Calculated properties

Within r²SCAN+rVV10, an I4/mcm CsN3 (112)/P6_3/mmc GaS (0001) junction is found to have a work of separation of 0.231 J/m², a shortest distance across of 3.41 Å and an interface dipole of -0.250 eV.

the Cu (100)–1L-MoSe2 interface was studied in r²SCAN+rVV10 with HSE06 band edges (remark: this method failed a lab check: a barrier's change between two contacts, against spectra), where its electron barrier equals 0.667 eV and its hole barrier equals 1.14 eV.

Within r²SCAN+rVV10, a Fm-3m KF (100)/Pm-3m BaSnO3 (100) junction is found to have a work of separation of 0.828 J/m², a shortest distance across of 2.12 Å and an interface dipole of -2.70 eV.

P-4m2 InGaSb2 (100) [zincblende (110)] on top of Ia-3 Pr2O3 (110) was studied in r²SCAN+rVV10 with HSE06 band edges (remark: 4f levels left out), where its valence offset (film less substrate) equals 2.67 eV and its conduction offset (film less substrate) equals -2.26 eV.